First-principles data

With r2SCAN+rVV10, we obtain for the reaction H2O(g) → OH* + H* (dissociative adsorption; OH goes to the Si atom and H to the C atom) at two bonded surface atoms (bare Si and bare C) on otherwise hydrogen-covered 4H-SiC(11-20) (surface cell area 1.07 nm²) a O-Si distance at the transition state (a bond that the reaction forms) of 1.87 Å, a H-C distance at the transition state (a bond that the reaction forms) of 1.76 Å, a O-H distance at the transition state (a bond that the reaction breaks) of 1.09 Å and a lower bound on the transition state's imaginary frequency of 624 cm-1. With r2SCAN+rVV10, we obtain for the reaction Mo(CO)6 → MoC6O6(CH3)* (in which the surface's Si-C bond parts, with what it took from the surface in brackets) on amorphous SiO2 with 4.1 Si-CH3 per nm² (1.45 nm² cell) (remark: one patch of a glass that a learned potential made; the slab may have a lower form) a O-Si distance at the transition state (a bond that the reaction forms) of 2.98 Å, a C-C distance at the transition state (a bond that the reaction forms) of 1.63 Å, a Si-C distance at the transition state (a bond that the reaction breaks) of 2.25 Å and a lower bound on the transition state's imaginary frequency of 155 cm-1. Calculations on the reaction MoO2Cl2 → MoOCl2(H)* + O* (in which the surface's Si-Si bond parts, with what it took from the surface in brackets) on OH/H-terminated Si(100)-(2×1) (one of each per dimer, all OH on the same side of the dimer row) (1.18 nm² surface unit cell) with r2SCAN+rVV10 yield a O-Si distance at the transition state (a bond that the reaction forms) of 1.74 Å, a Si-Si distance at the transition state (a bond that the reaction breaks) of 2.61 Å and a lower bound on the transition state's imaginary frequency of 83 cm-1. Calculations on the reaction benzaldehyde → C7H6O* (in which the surface's Si-N bond parts) on amorphous Si3N4 with 4.3 NH2 and 4.3 NH per nm² (1.16 nm² cell) with r2SCAN+rVV10 (remark: one patch of a glass that a learned potential made; the slab has a lower form) yield a O-Si distance at the transition state (a bond that the reaction forms) of 2.38 Å, a C-N distance at the transition state (a bond that the reaction forms) of 1.65 Å, a Si-N distance at the transition state (a bond that the reaction breaks) of 1.84 Å, a lower bound on the transition state's imaginary frequency of 171 cm-1 and a zero-point correction to the transition-state energy (relative to the separated reactants) of 0.08 eV.